DFT results

Task: estimate the hybrid DFT (HSE06) result for an interstitial H defect in the near-interface region of a SiO2/4H-SiC(1-100) stack (1.8 Å into the 4H-SiC from interface 2, bonded to 1 Si at charge +1, bonded to 1 Si at charge -1) (remark: one site in one model; the defect moves or rebonds away from this site).
Answer: total spin magnetisation in charge state +1 0.00 Bohr magnetons, nearest-neighbor distance of the H atom, to Si, charge state +1 1.456 Å and IAO charge of the H atom, charge state +1 -0.17 e

Q: What does RPBE-D3(0) on r2SCAN+rVV10 geometries give for one H atom interacting with a free-standing 1H-MoS2 monolayer containing one V_S on its top face (landing site when arriving from above)?
A: The net spin moment is 1 Bohr magnetons.